First-principles data

4H-carborundum, defect pair of S on the C site and the F interstitial, 4H polytype, charge 0, spin 1/2, on the hexagonal site of C, about Cs symmetry, nucleus: C with 4 Si at 1.84 to 1.88 Å, 1.84 Å from the atom with the most spin by hybrid DFT (HSE06) (remark: probably depends on the cell's size) => isotropic ¹³C hyperfine coupling constant 48.9 MHz, ¹³C anisotropic hyperfine parameter b (A∥ = a + 2b) 0.63 MHz, Voronoi atomic spin population ρ 0.027 electrons, spin-up minus spin-down s occupation in the atom's PAW sphere 0.006 electrons
C (carbon) [Fd-3m], vanadium on a lattice site, charge 0, spin 1/2, about D2d symmetry, nucleus: C with 4 C at 1.54 to 1.56 Å, 2.97 Å from the atom with the most spin, mean of 4 alike by r2SCAN on HSE06 geometries (remark: in a test radical the isotropic part was over 25% off the all-electron value) => isotropic ¹³C hyperfine coupling constant -1.68 MHz, ¹³C anisotropic hyperfine parameter b (A∥ = a + 2b) 0.69 MHz